r²SCAN+rVV10 predicts that a surface Ru atom (bonded to 9 Ru, and to O of the adsorbate; 1.2 Å below the adsorbate-free surface's top heavy atom) beside intact adsorbed HCOOH on Ru(0001), with a quarter layer of O in hcp hollows (2×2) (coverage 0.99 per nm²) has a shortest bond length Ru-Ru of 2.58 Å, a longest bond length Ru-Ru of 2.72 Å and a bond length Ru-O (to the adsorbate) of 2.15 Å.